transition-state theory on optB88-vdW//r2SCAN+rVV10 predicts that the reaction [C6H6N]* + GaMe3 → Me* + [C6H6N]GaMe2 (GaMe3 = trimethylgallium) at a full inhibitor layer of aniline (bound by aniline + OH* → C6H6N* + H2O; 4.2 per nm²) on amorphous HfO2 surface bearing 6.7 OH groups per nm² (cell footprint 1.19 nm², gas pressure set to 10 Pa) (remark: not checked against measurements; from a constrained structure, not a true saddle; one patch of a glass that a learned potential made; with estimated vibrations) has a log10 of the net rate per site in s⁻¹ at 150 °C, for this reaction in the absence of competing ones of -18.5, a log10 of the net rate per site in s⁻¹ at 250 °C, for this reaction in the absence of competing ones of -15.8 and a log10 of the net rate per site in s⁻¹ at 350 °C, for this reaction in the absence of competing ones of -13.8.